Formula, Case, Theory, Remark, ¹¹⁵In nuclear quadrupole coupling constant (C_Q) [MHz], Quadrupole asymmetry parameter η
InGaZnO4 quenched into the amorphous state at 3 K ps⁻¹, "In atom (bonded to 5 O; to 6 O without the defect; 3.60 Å from the defect) at interstitial H (charge -1; as a hydroxyl; nearest metals Ga at 2.4 Å, Ga at 2.5 Å, Zn at 2.5 Å, Ga at 2.8 Å and In at 2.8 Å)", DFT (r2SCAN), "such values missed their lab check, which had only other elements; a learned potential made the glass; the structure isn't a minimum in HSE06; metals trap two of the electrons, and in HSE06 such forms are almost never as stable as charge +1; includes a lasting rearrangement of the glass; the sign means little, as η is near 1", -136, 0.97